K2La2Zr3SnO12 (I4mm) / SevenNet-0 (machine-learned potential) (remark: doubtful: the cell and its end members may not have kept one structure) / formation energy referenced to the P4/mmm phases of KLaSn2O6 and KLaZr2O6: -14.89 meV atom⁻¹